With LDA, we obtain for the (010) surface of orthorhombic PtSi (Pnma, orthorhombic) (7.3-Å-thick slab) (remark: doubtful: it includes the strain energy of another functional's geometry) a surface formation energy of 1.89 J/m².